HfTiAg intermetallic [No. 129]
functional: LAK
remark: doubtful: it includes the strain energy of another functional's geometry
structural energy difference relative to the I4mm form: 68.47 meV atom⁻¹